First-principles data

crystal	case	functional	spontaneous polarisation along c, taken as half the switched charge [μC/cm²]
w-AlN:Sc with Sc at 16.7% of cation sites	(0001) film, -1% biaxial strain, Al₄₀Sc₈N₄₈ SQS cell, homogeneous polarization switching via the h-BN-like structure	r2SCAN	128.9